{"compound": "Hacac adsorbed on Co/Si-terminated CoSi(100)", "system": "Hacac: acetylacetone (enol)", "method": "RPBE//rev-vdW-DF2", "remark": "the same calculation in rev-vdW-DF2 missed its lab check", "E_ads (negative if bound) [eV]": -0.10, "reaction energy to form it from the gases CH4, H2O and H2 [eV]": 6.02}
{"compound": "CH2/Si(100)-(2×1)-Cl (one Cl bonded to each dimer atom)", "system": "coverage 0.85 per nm², intact", "method": "HSE06-D3//r2SCAN+rVV10", "remark": "not checked against measurements; distant slab atoms move, so it may depend on the cell's size; at best metastable, as a reacted form is lower in r2SCAN+rVV10", "adsorption energy E_ads (negative = exothermic) [eV]": -1.86}
{"compound": "N2O adsorbed on hydroxylated anatase TiO2(001), with 4.7 terminal OH per nm²", "system": "coverage 0.78 per nm², intact", "method": "RPBE-D3//r2SCAN+rVV10", "remark": "not checked against measurements; the real surface's reconstruction is left out", "adsorption energy E_ads (negative = exothermic) [eV]": -0.29}
{"compound": "thiophene adsorbed on bare Ru(0001)", "system": "coverage 0.99 per nm², intact", "method": "vdW-DF2", "remark": "the same calculation in r2SCAN+rVV10 missed its lab check; at best metastable, as a reacted form is lower in r2SCAN+rVV10", "adsorption energy E_ads (negative = exothermic) [eV]": -1.18}
{"compound": "C2H4 adsorbed on Ru/Si-terminated CsCl-type RuSi(110)", "method": "RPBE//rev-vdW-DF2", "remark": "the same calculation in rev-vdW-DF2 missed its lab check", "E_ads (negative if bound) [eV]": -0.29, "E_f (vs. CH4(g), H2(g)) [eV]": 2.14}
{"compound": "hexafluorobutadiene adsorbed on amorphous Al2O3 with 7.2 F per nm²", "system": "coverage 0.90 per nm², intact", "method": "ωB97M-V//r2SCAN+rVV10", "remark": "not checked against measurements; one small patch, and a learned potential made the glass; the surface is metastable, as it has a lower form", "adsorption energy E_ads (negative = exothermic) [eV]": -0.92}
{"compound": "CO2 adsorbed on amorphous SiO2 with 4.1 Si-CH3 per nm²", "system": "coverage 0.69 per nm², intact", "method": "r2SCAN+rVV10", "remark": "not checked against measurements; one small patch, and a learned potential made the glass; at best metastable, as a reacted form is lower in r2SCAN+rVV10", "adsorption energy E_ads (negative = exothermic) [eV]": -0.33}
{"compound": "Al(CH3CH(CH2)CH3)2I adsorbed on Al-terminated θ-CuAl2(001)", "method": "RPBE//rev-vdW-DF2", "remark": "the same calculation in rev-vdW-DF2 missed its lab check", "E_ads (negative if bound) [eV]": -0.23, "E_f (vs. Al(s), CH4(g), HI(g), H2(g)) [eV]": 5.11}
{"compound": "HfCl4 adsorbed on bare AlN(10-10)", "system": "coverage 1.08 per nm², intact", "method": "RPA+rSE@PBEsol//r2SCAN+rVV10", "remark": "not checked against measurements", "adsorption energy E_ads (negative = exothermic) [eV]": -5.03}
{"compound": "SiH(NMe2)3 adsorbed on hydroxylated wurtzite ZnO(10-10), with 3.0 terminal OH, 3.0 bridging OH and 3.0 H2O per nm²", "system": "coverage 0.75 per nm², intact", "method": "HSE06-D3//r2SCAN+rVV10", "remark": "not checked against measurements", "adsorption energy E_ads (negative = exothermic) [eV]": -0.81}
{"compound": "SiH2Cl2 adsorbed on the hydroxylated (110) surface of rutile SnO2 carrying 4.7 terminal and 4.7 bridging OH per nm²", "system": "coverage 0.78 per nm², intact", "method": "ωB97M-V//r2SCAN+rVV10", "remark": "not checked against measurements; depends on the slab's thickness", "adsorption energy E_ads (negative = exothermic) [eV]": -0.47}
{"compound": "NH3 adsorbed on amorphous Si3N4 with 4.3 F and 4.3 NH per nm²", "system": "coverage 0.86 per nm², intact", "method": "ωB97M-V//r2SCAN+rVV10", "remark": "not checked against measurements; one small patch, and a learned potential made the glass; the surface is metastable, as it has a lower form", "adsorption energy E_ads (negative = exothermic) [eV]": -0.75}
{"compound": "AlMe3 adsorbed on bare TiN(111), ending in Ti", "system": "coverage 1.08 per nm², intact", "method": "vdW-DF2", "remark": "the same calculation in r2SCAN+rVV10 missed its lab check; the program warned about an electronic state; may include a change of the slab's magnetic state; counts from the monomer, though the vapour can be largely dimers; at best metastable, as a reacted form is lower in r2SCAN+rVV10", "adsorption energy E_ads (negative = exothermic) [eV]": -1.43}
{"compound": "atomic N adsorbed on chlorinated monoclinic HfO2(-111), with 2.3 terminal Cl and 6.9 bridging Cl per nm²", "system": "coverage 0.76 per nm²", "method": "r2SCAN+rVV10", "remark": "not checked against measurements; at best metastable, as a reacted form is lower in r2SCAN+rVV10", "adsorption energy E_ads (negative = exothermic) [eV]": -0.84, "adsorption energy per half N2 molecule consumed, free N2 as reference [eV]": 3.96}
{"compound": "[CH3][N]1[SiH]2[N]([CH3])[C]12[CH3] adsorbed on Ir(111)", "method": "RPBE//rev-vdW-DF2", "remark": "the same calculation in rev-vdW-DF2 missed its lab check; a pose with a barely broken bond is lower; some starts fell apart, so it may be short-lived", "E_ads (negative if bound) [eV]": -2.00, "formation energy (gas-phase reference states: CH4, NH3, SiH4, H2) [eV]": 4.29}
{"compound": "SiMe3(NEt2) adsorbed on diamond(100)-(2×1), with one H on each dimer atom", "system": "coverage 0.99 per nm², intact", "method": "RPBE-D3//r2SCAN+rVV10", "remark": "not checked against measurements", "adsorption energy E_ads (negative = exothermic) [eV]": -0.57}
{"compound": "H2S on the (0001) surface of θ-TaN with a full NH layer in the positions of the next N", "system": "coverage 1.12 per nm², intact", "method": "rev-vdW-DF2", "remark": "not checked against measurements; an idealized termination", "adsorption energy E_ads (negative = exothermic) [eV]": -0.22}
{"compound": "CH3 adsorbed on Al/Ni-terminated NiAl(110) precovered with 8.5 CH3 per nm²", "system": "0.94 nm² cell", "method": "r2SCAN+rVV10//rev-vdW-DF2", "remark": "the same calculation in rev-vdW-DF2 missed its lab check on clean surfaces", "E_ads (negative if bound) [eV]": -0.72, "E_ads − E_ads(clean surface), positive if weaker [eV]": 0.97}
{"compound": "aniline adsorbed on Mo(110), with half a layer of O in threefold hollows (2×1)", "system": "coverage 0.89 per nm², intact", "method": "RPA@PBEsol//r2SCAN+rVV10", "remark": "not checked against measurements", "adsorption energy E_ads (negative = exothermic) [eV]": -1.29}
{"compound": "C2H6 adsorption on clean Ia-3 Y2O3(111)", "system": "coverage 0.52 per nm², intact", "method": "ωB97M-V//r2SCAN+rVV10", "adsorption energy E_ads (negative = exothermic) [eV]": -0.51}
{"compound": "CH3CH2CH2CH3 adsorbed on Al/Sc-terminated Al3Sc(111)", "method": "optB88-vdW//rev-vdW-DF2", "remark": "the same calculation in rev-vdW-DF2 missed its lab check", "E_ads (negative if bound) [eV]": -0.49, "E_f (vs. CH4(g), H2(g)) [eV]": 1.46}
{"compound": "RhCl(PF3)2(ads) on NH-precovered Rh(111) with a NH areal density of 5.7 × 10^14 cm⁻²", "system": "1.57 nm² cell", "method": "RPBE//rev-vdW-DF2", "remark": "the same calculation in rev-vdW-DF2 missed its lab check on clean surfaces", "E_ads (negative if bound) [eV]": -1.22}
{"compound": "H2S on monoclinic ZrO2(001) after fluorination to 7.5 bridging F per square nanometre", "system": "coverage 0.93 per nm², intact", "method": "HSE06-D3//r2SCAN+rVV10", "remark": "not checked against measurements", "adsorption energy E_ads (negative = exothermic) [eV]": -0.90}
{"compound": "H2O2 adsorbed on bare Cu(111)", "system": "coverage 1.14 per nm², intact", "method": "r2SCAN+rVV10", "remark": "this method missed its lab check; at best metastable, as a reacted form is lower in r2SCAN+rVV10", "adsorption energy E_ads (negative = exothermic) [eV]": -0.52}